Calculated properties

compound & system & functional & result \\
\hline
intermediate IM2 in the attack of HF on SiF$_{3}$-OSi(OH)$_{3}$ (a molecular model of SiO$_{2}$) leading to Si–O cleavage in water & 4 further explicit waters, etchant at 1 mol/L, associative path; at this point: adduct & ωB97M-V/SMD//B3LYP-D4 & Wiberg bond order between the central Si and the leaving O 0.57; IAO net charge q(Si) of the central atom 1.98 e; q$_{IAO}$(leaving O) -1.04 e \\
the second transition state in the aqueous cleavage of the Si-O bond of SiF3-OSi(OH)3 (a cluster model of SiO2) by F⁻ & 2 further explicit waters, etchant at 1 mol/L, associative path; at this point: Si-O forms & ωB97M-V/SMD//B3LYP-D4 & Wiberg bond order between the central Si and the leaving O 0.65; IAO net charge q(Si) of the central atom 2.03 e; q$_{IAO}$(leaving O) -1.03 e; Wiberg bond order (WBO) of the forming silicon–oxygen bond 0.07 \\
the second transition state in the aqueous cleavage of the Si-O bond of Si(OSiH3)3-OH (a cluster model of SiO2) by water (helped by NH4⁺) & 3 further explicit waters, etchant at 1 mol/L, associative path; at this point: Si-O breaks and H transfer & ωB97M-V/SMD//B3LYP-D4 & Wiberg bond order between the central Si and the leaving O 0.44; IAO net charge q(Si) of the central atom 1.86 e; q$_{IAO}$(leaving O) -0.77 e \\
second intermediate in the aqueous cleavage of the Si-O bond of SiF-O at a corner of the prism Si6O9, on the edge between its two triangles, whose other corners bear H (a cluster model of SiO2) by acid hydrolysis with H3O⁺ & 3 further explicit waters, etchant at 1 mol/L, associative path; at this point: adduct & ωB97M-V/SMD//B3LYP-D4 & Wiberg bond order between the central Si and the leaving O 0.61; IAO net charge q(Si) of the central atom 1.88 e; q$_{IAO}$(leaving O) -1.00 e \\
fourth intermediate in the aqueous cleavage of the Si-O bond of SiF3-OAl(OH)2(H2O) (a cluster model of a silicate of Al) by F⁻ & 3 further explicit waters, etchant at 1 mol/L, associative path; at this point: adduct & ωB97M-V/SMD//B3LYP-D4 & Wiberg bond order between the central Si and the leaving O 0.39; IAO net charge q(Si) of the central atom 1.98 e; q$_{IAO}$(leaving O) -0.86 e \\
the second intermediate in the aqueous cleavage of the Si-O bond of Si(OSiH3)(OH)2-OH (a cluster model of SiO2) by HF with H3PO4 & 3 further explicit waters, etchant at 1 mol/L, its parts already together, associative path; at this point: adduct & ωB97M-V/SMD//B3LYP-D4 & Wiberg bond order between the central Si and the leaving O 0.40; IAO net charge q(Si) of the central atom 1.93 e; q$_{IAO}$(leaving O) -0.69 e; WBI of the newly formed Si–F bond 0.49 \\
the first intermediate in the aqueous cleavage of the Si-O bond of SiF3-OSiH3 (a cluster model of SiO2) by water & no further explicit waters, etchant at 1 mol/L, associative path; at this point: adduct & ωB97M-V/SMD//B3LYP-D4 & Wiberg bond order between the central Si and the leaving O 0.73; IAO net charge q(Si) of the central atom 2.06 e; q$_{IAO}$(leaving O) -1.03 e \\
the first transition state in the aqueous cleavage of the Si-O bond of Si-OH at a corner of the cube Si8O12, whose other corners bear H (a cluster model of SiO2) by H3PO4 & 3 further explicit waters, etchant at 1 mol/L, associative path; at this point: Si-O forms & ωB97M-V/SMD//B3LYP-D4 & Wiberg bond order between the central Si and the leaving O 0.73; IAO net charge q(Si) of the central atom 1.91 e; q$_{IAO}$(leaving O) -0.86 e; Wiberg bond order (WBO) of the forming silicon–oxygen bond 0.25 \\
first transition state in the aqueous cleavage of the Si-O bond of Si(CH3)(OH)2-OSiH3 (a cluster model of a low-k organosilicate) by acetic acid & 3 further explicit waters, etchant at 1 mol/L, associative path; at this point: Si-O forms and H transfer & ωB97M-V/SMD//B3LYP-D4 & Wiberg bond order between the central Si and the leaving O 0.42; IAO net charge q(Si) of the central atom 1.77 e; q$_{IAO}$(leaving O) -0.90 e; Wiberg bond order (WBO) of the forming silicon–oxygen bond 0.43 \\
first intermediate in the aqueous cleavage of the Si-O bond of Si-OH at a corner of the cube Si8O12, whose other corners bear H (a cluster model of SiO2) by HF2⁻ & 3 further explicit waters, etchant at 1 mol/L, associative path; at this point: adduct & ωB97M-V/SMD//B3LYP-D4 & Wiberg bond order between the central Si and the leaving O 0.69; IAO net charge q(Si) of the central atom 1.91 e; q$_{IAO}$(leaving O) -0.87 e; WBI of the newly formed Si–F bond 0.46 \\
transition state 2 along the aqueous HF$_{2}$⁻ pathway cleaving Si-O in Si(CH$_{3}$)(OH)$_{2}$-OSiH$_{3}$, a cluster representing a low-k organosilicate & 1 further explicit water, etchant at 1 mol/L, associative path; at this point: Si-O breaks and H transfer & ωB97M-V/SMD//B3LYP-D4 & Wiberg bond order between the central Si and the leaving O 0.23; IAO net charge q(Si) of the central atom 1.84 e; q$_{IAO}$(leaving O) -0.90 e \\
third transition state in the aqueous cleavage of the Si-O bond of Si(NH2)2(OH)-OSiH3 (a cluster model of silicon oxynitride) by F⁻ with NH4⁺ & 3 further explicit waters, etchant at 1 mol/L, its parts already together, associative path; at this point: Si-F forms & ωB97M-V/SMD//B3LYP-D4 & Wiberg bond order between the central Si and the leaving O 0.65; IAO net charge q(Si) of the central atom 1.83 e; q$_{IAO}$(leaving O) -1.03 e; Wiberg bond order (WBO) of the forming silicon–fluorine bond 0.13 \\
the second intermediate in the aqueous cleavage of the Si-O bond of SiF3-OSiH3 (a cluster model of SiO2) by water & 1 further explicit water, in pure water, associative path; at this point: adduct & ωB97M-V/SMD//B3LYP-D4 & Wiberg bond order between the central Si and the leaving O 0.40; IAO net charge q(Si) of the central atom 2.04 e; q$_{IAO}$(leaving O) -0.85 e \\
second intermediate along the reaction coordinate for Si–O cleavage by HF$_{2}$⁻ in water (SiO$_{2}$ modeled as a Si(OSiH$_{3}$)F$_{2}$-OSiH$_{3}$ cluster) & 2 further explicit waters, etchant at 1 mol/L, associative path; at this point: adduct & ωB97M-V/SMD//B3LYP-D4 & Wiberg bond order between the central Si and the leaving O 0.51; IAO net charge q(Si) of the central atom 1.94 e; q$_{IAO}$(leaving O) -0.99 e \\
first intermediate in the aqueous cleavage of the Si-O bond of Si-OH at a corner of the cage Si4O6, whose other corners bear H (a cluster model of SiO2) by water & 3 further explicit waters, in pure water, associative path; at this point: adduct & ωB97M-V/SMD//B3LYP-D4 & Wiberg bond order between the central Si and the leaving O 0.77; IAO net charge q(Si) of the central atom 1.87 e; q$_{IAO}$(leaving O) -0.89 e \\
second transition state in the aqueous cleavage of the Si-O bond of Si(OSiH3)3-OH (a cluster model of SiO2) by water (helped by ethylenediamine) & 3 further explicit waters, etchant at 1 mol/L, associative path; at this point: H transfer & ωB97M-V/SMD//B3LYP-D4 & Wiberg bond order between the central Si and the leaving O 0.71; IAO net charge q(Si) of the central atom 1.84 e; q$_{IAO}$(leaving O) -0.90 e \\
the intermediate in the aqueous cleavage of the Si-O bond of SiH2(GeH3)-OH (a cluster model of SiGe) by water & 3 further explicit waters, in pure water, associative path; at this point: adduct & ωB97M-V/SMD//B3LYP-D4 & Wiberg bond order between the central Si and the leaving O 0.64; IAO net charge q(Si) of the central atom 1.08 e; q$_{IAO}$(leaving O) -0.84 e \\
second intermediate in the aqueous cleavage of the Si-O bond of Si(OSiH3)2(O⁻)-OSiH3 (a cluster model of SiO2 in an alkali) by acid hydrolysis with H3O⁺ & 3 further explicit waters, etchant at 1 mol/L, associative path; at this point: adduct & ωB97M-V/SMD//B3LYP-D4 & Wiberg bond order between the central Si and the leaving O 0.48; IAO net charge q(Si) of the central atom 1.85 e; q$_{IAO}$(leaving O) -0.98 e \\
first intermediate along the pathway for aqueous Si–O cleavage by H$_{3}$PO$_{4}$ in SiO$_{2}$ modeled as the Si(OH)$_{2}$F-OSi(OH)$_{3}$ cluster & 1 further explicit water, etchant at 1 mol/L, associative path; at this point: adduct & ωB97M-V/SMD//B3LYP-D4 & Wiberg bond order between the central Si and the leaving O 0.67; IAO net charge q(Si) of the central atom 1.94 e; q$_{IAO}$(leaving O) -1.02 e \\
third intermediate along the hydrolysis pathway of SiO$_{2}$ in water, modeled as Si-O bond cleavage in the SiF$_{3}$-OSi(OH)$_{3}$ cluster & 2 further explicit waters, in pure water, associative path; at this point: adduct & ωB97M-V/SMD//B3LYP-D4 & Wiberg bond order between the central Si and the leaving O 0.41; IAO net charge q(Si) of the central atom 2.04 e; q$_{IAO}$(leaving O) -0.87 e \\
first intermediate in the H$_{3}$PO$_{4}$-assisted hydrolysis of the Si-N bond of the silicon nitride cluster model SiF$_{3}$-NHSiH$_{3}$ in aqueous solution & 3 further explicit waters, etchant at 1 mol/L, associative path; at this point: adduct & ωB97M-V/SMD//B3LYP-D4 & WBI of the newly formed Si–O bond 0.46 \\
second reaction intermediate of aqueous-phase cleavage of SiF$_{3}$-OSi(OH)$_{3}$, a SiO$_{2}$ cluster model, at the Si-O bond by H$_{2}$O$_{2}$ with its O-O bond preserved & 3 further explicit waters, etchant at 1 mol/L, associative path; at this point: adduct & ωB97M-V/SMD//B3LYP-D4 & Wiberg bond order between the central Si and the leaving O 0.58; IAO net charge q(Si) of the central atom 1.94 e; q$_{IAO}$(leaving O) -1.03 e \\
first activated complex in the rupture of the Si-O bond of the SiO$_{2}$ model cluster Si(OH)$_{2}$F-OSiH$_{3}$ by the F⁻ anion in aqueous medium & 6 further explicit waters, etchant at 1 mol/L, associative path; at this point: Si-F forms & ωB97M-V/SMD//B3LYP-D4 & Wiberg bond order between the central Si and the leaving O 0.73; IAO net charge q(Si) of the central atom 1.96 e; q$_{IAO}$(leaving O) -1.02 e; Wiberg bond order (WBO) of the forming silicon–fluorine bond 0.17 \\
the second transition state in the aqueous cleavage of the Si-O bond of Si(GeH3)3-OH (a cluster model of SiGe) by acid hydrolysis with H3O⁺ & 3 further explicit waters, etchant at 1 mol/L, associative path; at this point: Si-O breaks and H transfer & ωB97M-V/SMD//B3LYP-D4 & Wiberg bond order between the central Si and the leaving O 0.16; IAO net charge q(Si) of the central atom 0.51 e; q$_{IAO}$(leaving O) -0.76 e \\
second activated complex formed as water breaks the Si–O bond of Si(OH)F$_{2}$-OSiH$_{3}$ (a cluster mimicking SiO$_{2}$) in an aqueous medium & 4 further explicit waters, in pure water, associative path; at this point: H transfer & ωB97M-V/SMD//B3LYP-D4 & Wiberg bond order between the central Si and the leaving O 0.65; IAO net charge q(Si) of the central atom 1.96 e; q$_{IAO}$(leaving O) -1.01 e \\
the second intermediate in the aqueous cleavage of the Si-O bond of Si(OSiH3)(OH)F-OSiH3 (a cluster model of SiO2) by HF with H3PO4 & 3 further explicit waters, etchant at 1 mol/L, its parts already together, associative path; at this point: adduct & ωB97M-V/SMD//B3LYP-D4 & Wiberg bond order between the central Si and the leaving O 0.39; IAO net charge q(Si) of the central atom 1.98 e; q$_{IAO}$(leaving O) -0.85 e \\
first transition state in the aqueous cleavage of the Si-O bond of Si-OH at a bridgehead of the cage Si(OSiH2O)3SiH (a cluster model of SiO2) by acid hydrolysis with H3O⁺ & 3 further explicit waters, etchant at 1 mol/L, associative path; at this point: Si-O forms and H transfer & ωB97M-V/SMD//B3LYP-D4 & Wiberg bond order between the central Si and the leaving O 0.65; IAO net charge q(Si) of the central atom 1.89 e; q$_{IAO}$(leaving O) -0.76 e; Wiberg bond order (WBO) of the forming silicon–oxygen bond 0.33 \\
TS1 (Si(OH)$_{3}$-OSi(OH)$_{3}$ + H$_{3}$PO$_{4}$, Si–O cleavage, SiO$_{2}$ cluster model, aq.) & 4 further explicit waters, etchant at 1 mol/L, associative path; at this point: Si-O forms and H transfer & ωB97M-V/SMD//B3LYP-D4 & Wiberg bond order between the central Si and the leaving O 0.71; IAO net charge q(Si) of the central atom 1.92 e; q$_{IAO}$(leaving O) -1.02 e; Wiberg bond order (WBO) of the forming silicon–oxygen bond 0.21 \\
first activated complex in the rupture of the Si-O bond of the SiGe model cluster SiH(GeH$_{3}$)$_{2}$-OH by the F⁻ anion in aqueous medium & 3 further explicit waters, etchant at 1 mol/L, associative path; at this point: Si-F forms & ωB97M-V/SMD//B3LYP-D4 & Wiberg bond order between the central Si and the leaving O 0.73; IAO net charge q(Si) of the central atom 0.89 e; q$_{IAO}$(leaving O) -0.91 e; Wiberg bond order (WBO) of the forming silicon–fluorine bond 0.20 \\
second transition state in the aqueous cleavage of the Si-O bond of Si(NH2)3-OSiH3 (a cluster model of silicon oxynitride) by F⁻ with NH4⁺ & 3 further explicit waters, etchant at 1 mol/L, its parts already together, associative path; at this point: H transfer & ωB97M-V/SMD//B3LYP-D4 & Wiberg bond order between the central Si and the leaving O 0.56; IAO net charge q(Si) of the central atom 1.77 e; q$_{IAO}$(leaving O) -1.02 e \\
TS2 structure for aqueous-phase Si–O scission of Si(OH)$_{2}$F-OSi(OH)$_{3}$ (a molecular model of SiO$_{2}$) by the HF$_{2}$⁻ anion & 1 further explicit water, etchant at 1 mol/L, associative path; at this point: Si-O breaks and H transfer & ωB97M-V/SMD//B3LYP-D4 & Wiberg bond order between the central Si and the leaving O 0.35; IAO net charge q(Si) of the central atom 1.97 e; q$_{IAO}$(leaving O) -0.92 e \\
second activated complex formed as water breaks the Si–O bond of Si(OH)$_{2}$F-OSiH$_{3}$ (a cluster mimicking SiO$_{2}$) in an aqueous medium & 4 further explicit waters, in pure water, associative path; at this point: H transfer & ωB97M-V/SMD//B3LYP-D4 & Wiberg bond order between the central Si and the leaving O 0.68; IAO net charge q(Si) of the central atom 1.92 e; q$_{IAO}$(leaving O) -1.03 e \\